Calculated properties

Task: estimate the DFT-HSE06 result for RbKMg2As2 (P4mm, #99).
Answer: computed least direct gap 1.97 eV and computed band gap with spin-orbit coupling 1.82 eV